Computed values

With r²SCAN+rVV10, we obtain for tetragonal ZnErAsO [P4/nmm] a volume of 16.5 Å³/atom.
With strained cells' levels (r²SCAN, without spin-orbit coupling), we obtain for orthorhombic InZnAsSe [Pmn2_1] (temperature: 600, bands: hse06, carriers: holes, doping: 19) a holes' deformation potential of 2.7 eV.
With DFT-r2SCAN, we obtain for huntite-type CeSc3B4O12 (remark: the magnetic order is undecided) a largest atomic moment of 0.96 μB, a magnetisation of 0.05 T and a lead of parallel spins over the best other order of 0.0 meV per magnetic atom.
Calculations on monoclinic Ga2Cu2Te3S [C2] with r²SCAN+rVV10 yield a bulk modulus of 64 GPa.